Simulation summary

Within our DFT code (r²SCAN), Cu2O with Li impurities at 10^18.5 cm⁻³, grown at 1100 °C under conditions corresponding to 0.3 on a scale from anion-poor (0) to anion-rich (1) is found to have an acceptor depth of 0.145 eV and a log10 of the compensating charge concentration in cm⁻³ of 17.31.
Within VASP (PBEsol with hybrid band edges), a crystal of GeO2 with gallium doping of 10^15 per cm³, thermally annealed at 1300 °C following 1300 °C growth at anion share 1 under hydrogen at 10^0 bar (remark: hydrogen from H2 or its compound with the anion, whichever gives it the lower chemical potential) is found to have an acceptor depth of 0.178 eV.
CuGaSe2, doped with 10^20.7 cm⁻³ Zn, grown at 950 °C with anion share 0.9 and copper share 1 and 10^−2 bar of hydrogen, annealed at 400 °C was studied in VASP (PBEsol), where its acceptor depth equals 0.0408 eV, its log10 of the compensating charge concentration in cm⁻³ equals 19.71, its log₁₀ solid solubility (cm⁻³) equals 21.41 and its dopant supersaturation equals -0.193 eV.
Within our DFT code (r²SCAN), beryllium-doped AlSb containing 15 mol% AlAs, with a dopant concentration of 10^20.5 cm⁻³, grown at 900 °C and anion share 0.7 is found to have an acceptor depth of 0.0336 eV.